First-principles data

| formula | symmetry | case | method | remark | result |
|---|---|---|---|---|---|
| Ta at the Σ7 (321)[-111] symmetric tilt grain boundary in fcc Ir | - | most stable site, one solute atom per 0.83 nm² | r2SCAN | - | nearest Ir neighbor distance of the Ta solute 2.65 Å; Bader charge of solute Ta 1.78 e; V_Voronoi of the Ta solute 15.4 Å^3 |
| BN | F-43m | Si migration by the interstitial mechanism, path: the lowest for long-range travel, charge +2 | HSE06 | a rival form or path lies close; not checked against measurements | lowest principal value of the migration dipole tensor, P_saddle − ⟨P_ground⟩ with the ground state averaged over its orientations (positive when it dilates the lattice) -16.9 eV; intermediate principal value of the saddle-point elastic dipole tensor relative to the orientation-averaged ground state (positive = expansive) -12.9 eV; maximum eigenvalue of the elastic dipole difference P_saddle − ⟨P_gs⟩, with ⟨ ⟩ the average over orientations (positive = expansive) 17.4 eV |
| ordered Ga0.5Al0.5Sb | #115 | point defect N_{Sb}, ordered alloy | HSE06 | - | closest nitrogen–aluminum distance, charge state 0 1.97 Å; N displacement from the ideal lattice site, charge state 0 0.06 Å; closest nitrogen–aluminum distance, charge state -2 1.84 Å; N displacement from the ideal lattice site, charge state -2 0.80 Å |
| gaseous Ti(OMe)4(SMe2)⁺ | - | doublet, cation of: (dimethyl sulfide)tetramethoxotitanium | ωB97X-D3(BJ) | - | max. bond angle O-Ti-S 141 deg |
| amorphous Ga-Zn oxide (Ga:Zn = 2:1) | - | Ga atom (bonded to 3 O and 1 H; to 4 O without the defect; 1.69 Å from the defect) at interstitial H (charge -1; as H on metal; nearest metals Zn at 1.7 Å, Ga at 1.7 Å, Ga at 3.2 Å, Ga at 3.3 Å and Ga at 3.4 Å) | HSE06 on r²SCAN geometries | such values missed their lab check; a learned potential made the glass; usually not the lowest form at this charge; includes a lasting rearrangement of the glass | C_Q (e²qQ/h) of ⁷¹Ga 25.1 MHz |
| clean anatase TiO2(101) surface | - | surface Ti atom (bonded to 5 O, and to N of the adsorbate; 0.7 Å below the adsorbate-free surface's top heavy atom) beside intact adsorbed N2H4, θ = 0.86 nm⁻² | PBEsol ΔSCF on r²SCAN+rVV10 geometries | its calibration, in a metal, may not carry over; less sure, as electrons probably drifted into a level that the hole pulls down; less sure for a transition metal in a compound | Ti 2p3/2 binding energy (referenced to the vacuum level of the adsorbate-free surface, calibrated to one measured line) 462.83 eV |
| single Co adatom on Cu(100) with 0.25 ML W substituted into the top layer | - | - | transition-state theory on PBEsol | not checked against measurements; a lower site may have been missed; the adatom is metastable, as it's lower once it enters or rearranges the surface; the adatom is partly embedded, or the surface buckles under it; the added element's arrangement is assumed | adatom hop rate per path along the easy diffusion direction at 25 °C 56 s⁻¹; adatom hop rate per path along the easy diffusion direction at 100 °C 8600 s⁻¹; adatom hop rate per path along the easy diffusion direction at 250 °C 2.6e+06 s⁻¹; adatom hop rate per path along the easy diffusion direction at 400 °C 6.3e+07 s⁻¹ |
| luzonite-type Ga0.75Al0.25As | - | point defect O_{i}, alloy with ordered site occupancies, growth conditions best suited to forming the defect, μ_O − μ_O(elemental) = -4.68 eV | r²SCAN with HSE06 band edges | a lower state may be missing; not checked against measurements | formation energy at the VBM for charge state 0 3.12 eV; formation energy at the VBM for charge state -2 5.82 eV; formation energy with the Fermi level at midgap 3.12 eV |